DFT results

DFT-r2SCAN predicts that a neutral nitrogen vacancy (V_{N}) in orthorhombic KGe2N3 (Cmc21) (N-rich) has an E_form of 1.37 eV.
DFT-r2SCAN predicts that a neutral N vacancy in Sr2GaPbN (P21/m) (N-rich) has an E_form of 1.65 eV.